## cubic ScAs [Fm-3m], at the lattice parameters of ScS
DFT (PBE) results
Hill-averaged Poisson ratio: 0.294
v_L (polycrystal): 6.618 km/s
polycrystalline transverse sound velocity: 3.575 km/s
Θ_D (elastic): 455.8 K